Simulation summary

a free-standing (101) film of 4 cation layers cut from polar orthorhombic (Pca21) Hf0.5Zr0.5O2, polar axis c, Hf and Zr in alternate planes, with 3 H2O taken up on each face and 1 × (H⁺ taken off on the positive face and H⁺ added on the negative face) per 37 Å² cell by HSE06 on r2SCAN+rVV10 geometries (remark: not checked against measurements) -> surface energy γ (mean of both faces, relative to the crystal and free H2O at 0 K) 0.0 J/m², energy above the monoclinic bulk (space group P21/c), with H₂O referenced to the free molecule at 0 K 42.3 meV per cation, E(parent bulk) − E(monoclinic P21/c bulk) 66.5 meV per cation, total adsorption energy E_ads of H₂O per cell, referenced to the clean film (negative = exothermic) -7.959 eV
fluorinated silicate glass (SiOF) containing 7 at.% F (Si₃₆F₈O₆₈ cell), reaction Si-O + HCl → Si-Cl + H-O of one molecule with one Si-O bond, at one 1.63 Å bond picked for a low transition state, with the attacked Si bonded to 4 O, and the leaving O to 2 Si at an angle of 132° to the bond, before the molecule comes by r2SCAN+rVV10 (remark: the glass is a bond-switching model) -> attacked-Si Bader charge 3.28 e, Bader charge of the leaving oxygen -1.62 e
the gas-phase reaction SiCl3(CH2CH2CH3) + cyclo[OSiH2OSiH2OSiH2] → SiCl2(CH2CH2CH3)(OSiH2OSiH2OSiH2Cl), second reactant: a molecular model of a siloxane ring of three Si; surface modeled: silica by ωB97M-V//ωB97X-D3(BJ) -> κ_Eck at 100 °C for the highest-lying TS 1, κ_Eck at 200 °C for the highest-lying TS 1, κ_Eck at 300 °C for the highest-lying TS 1, κ_Eck at 400 °C for the highest-lying TS 1
non-crystalline In–Ga–Zn oxide with [In]:[Ga]:[Zn] = 3:1:1, In atom (with a share of the trapped electrons; neighbours O at 2.15, 2.16, 2.20, 2.22 and 2.35 Å; nearest metal Ga at 2.96 Å; 1.93 Å from the defect) at an O vacancy (charge 0; the missing O was bonded to 2 In and 1 Ga; nearest metals Ga at 1.6 Å, In at 1.9 Å, In at 2.6 Å, In at 3.5 Å and In at 3.7 Å) by HSE06 on r2SCAN geometries (remark: such values missed their lab check, which had only other elements; a learned potential made the glass; it may ionize in a larger cell) -> QCC C_Q for In-115 -154 MHz, electric field gradient asymmetry parameter 0.71
gaseous Se(tBu), name: (tert-butyl)selenium by ωB97M-V//ωB97X-D3(BJ) (remark: not checked against measurements) -> EA (adiabatic) 1.85 eV
low-density amorphous InGaZnO₄ (4.75 g/cm³), O atom (bonded to 2 In and 1 Zn; 3.94 Å from the defect) at an O vacancy holding one H (charge -1; as H on metal; the missing O was bonded to 2 In, 1 Ga and 1 Zn; nearest metals Zn at 2.1 Å, Ga at 2.2 Å, In at 2.6 Å, Ga at 3.2 Å and In at 3.2 Å) by HSE06 on r2SCAN geometries (remark: such values missed their lab check; a learned potential made the glass; it may ionize in a larger cell; metals trap two of the electrons, and in HSE06 such forms are almost never as stable as charge +1; includes a lasting rearrangement of the glass) -> ¹⁷O NMR quadrupolar coupling parameter C_Q 5.07 MHz
aqueous cleavage of the Ti-N bond of Ti(OOH)(OH)2-NHTi(OH)3 (a cluster model of titanium nitride in peroxide) by HF2⁻, 3 further explicit waters, etchant at 1 mol/L, a path on which the metal first binds the new group by ωB97M-V/C-PCM//B3LYP-D4 (remark: this method missed its lab check; includes the metal's uptake of water; the metal may hold too few waters; forms with a further bridge, which can be much lower, were left out) -> Gibbs free energy of the product complex relative to the separated reactants at 25 °C -89.3 kJ/mol
phosphosilicate glass (PSG) with P:Si = 1:8 (Si₃₂P₄O₇₄ model), reaction P-O + NH3 → P-NH2 + H-O of one molecule with one P-O bond, mean over 3 typical bonds by PBE0-D3(BJ) on r2SCAN+rVV10 geometries (remark: the same calculation in r2SCAN+rVV10 missed its lab check on reaction energies; the glass is a bond-switching model) -> E(product) − E(empty glass) − E(free molecule) 0.27 eV
reaction 5/2 [AlCl3]2(g) + TiF4(g) + 7/2 H2(g) → TiAl(s) + 4 AlCl2F(g) + 7 HCl(g) by rev-vdW-DF2 (remark: this method missed its lab check, putting depositions too far uphill) -> electronic energy change of the reaction, ΔE 10.06 eV, reaction free energy ΔG(T = 200 °C, pi = 1 bar for each gas) 6.82 eV, reaction free energy ΔG(T = 300 °C, pi = 1 bar for each gas) 6.18 eV, reaction free energy ΔG(T = 400 °C, pi = 1 bar for each gas) 5.54 eV
non-crystalline In–Ga–Zn oxide with [In]:[Ga]:[Zn] = 10:1:1, In atom (with a share of the trapped electrons; neighbours O at 2.15, 2.21, 2.24, 2.27 and 2.42 Å; nearest metal In at 3.20 Å; 1.81 Å from the defect) at an O vacancy (charge 0; the missing O was bonded to 3 In; nearest metals In at 1.8 Å, In at 1.8 Å, In at 3.0 Å, In at 3.2 Å and In at 3.5 Å) by HSE06 on r2SCAN geometries (remark: such values missed their lab check, which had only other elements; a learned potential made the glass) -> QCC C_Q for In-115 -164 MHz, electric field gradient asymmetry parameter 0.11
non-crystalline In–Ga–Zn oxide with [In]:[Ga]:[Zn] = 2:1:2, Ga atom (with a share of the trapped electrons; neighbours O at 1.88, 1.90 and 1.92 Å; nearest metal In at 2.59 Å; 2.57 Å from the defect) at an O vacancy holding one H (charge -1; as H on metal; the missing O was bonded to 2 Ga and 1 Zn; nearest metals Zn at 1.7 Å, Ga at 1.8 Å, Ga at 2.6 Å, Zn at 2.9 Å and In at 3.2 Å) by r²SCAN (remark: not checked against measurements; a learned potential made the glass; it may ionize in a larger cell; metals trap two of the electrons, and in HSE06 such forms are almost never as stable as charge +1; includes a lasting rearrangement of the glass; without the cell's charged background, about 0.2 eV higher per unit of positive charge; with the core hole its sign may differ) -> Ga 1s XPS binding energy shift (initial-state approximation) referenced to the mean of all Ga sites in the defect-free film 0.15 eV, ΔEB(Ga 1s, initial state) with respect to the same site in the defect-free cell -0.03 eV
β-Ga₂O₃ (space group C2/m) doped with 1.6×10²¹ cm⁻³ H (2.78% substitution on the O sublattice), periodic array of neutral dopants, site beside 3 Ga (1 of them tetrahedral), at the undoped r2SCAN lattice, site symmetry m, no spin-orbit coupling by TASK on r2SCAN geometries (remark: the same calculation in HSE06 missed its lab check; another form is close in energy, and other methods may prefer it) -> Burstein–Moss shift of the undoped host at the same electron concentration in the rigid-band approximation 1.293 eV, electron effective mass from the plasma frequency (undoped host, rigid bands, same n) 0.492 m_e, unscreened intraband plasma energy ħω_p of the dopant-free host with the Fermi level rigidly shifted to the same electron density 2.11 eV
amorphous In-Ga-Zn oxide (In:Ga:Zn = 3:1:2), In atom (bonded to 5 O at 2.02 to 2.24 Å), defect-free, quenched sample 4 by r2SCAN with semicore states (remark: such values missed their lab check, which had only other elements; a learned potential made the glass) -> QCC C_Q for In-115 -106 MHz
Sn at the Mo(110)/α-quartz SiO₂(0001) coincidence interface with O-terminated SiO₂, substituting on the most open Mo site, one solute atom per 1.19 nm², matched at 17:6 surface cells, rotated by 4.7°, SiO2 strained by -0.9% and -4.3% by r²SCAN (remark: not checked against measurements; an idealized interface, with no sites tried inside the SiO2; the partner has distorted) -> energy of the segregated solute minus that of the solute on a substitutional site in bulk Mo -0.40 eV
aqueous cleavage of the Si-H bond of Si(OSiH3)(SiH3)(OH)-H (a cluster model of silicon with oxygen) by HF2⁻, 3 further explicit waters, etchant at 1 mol/L, associative path by LC-ωPBE-D3(BJ)/SMD//B3LYP-D4 (remark: this method missed its lab check) -> Gibbs energy change ΔG for forming the prereaction complex from the separated reactants at 25 °C 21.4 kJ/mol, G_rel of the 1st TS (forming Si–F bond, 25 °C, zero at separated reactants) 50.5 kJ/mol, Gibbs free energy change for forming the intermediate adduct from the separated reactants at 25 °C 32.9 kJ/mol, ΔG_TS2 (Si-H breaking + H transfer, T = 25 °C, relative to the free reactants) 53.0 kJ/mol, Gibbs free energy of the product complex relative to the separated reactants at 25 °C -76.3 kJ/mol
NH₂/NH-terminated amorphous Si₃N₄ (4.3 NH₂/nm², 4.3 NH/nm²), reaction N-H* + Ta(NtBu)(NMe2)3 → N-Ta(NtBu)(NMe2)2* + HNMe2 (Ta(NtBu)(NMe2)3 = (tert-butylimido)tris(dimethylamido)tantalum), 1.16 nm² cell, gas at 10 Pa by transition-state theory on optB88-vdW//r2SCAN+rVV10 (remark: r2SCAN+rVV10 missed its lab check on sticking probabilities; crowded by its periodic images; its edge-sharing tetrahedra may be unusually reactive; one patch of a glass that a learned potential made; the slab has a lower form) -> log10 of the site-normalised net rate (s⁻¹) at 150 °C, parallel reactions not considered 4.1, log10 of the site-normalised net rate (s⁻¹) at 250 °C, parallel reactions not considered 3.3, log10 of the site-normalised net rate (s⁻¹) at 350 °C, parallel reactions not considered 2.1, log10 of the site-normalised net rate (s⁻¹) at 450 °C, parallel reactions not considered 1.2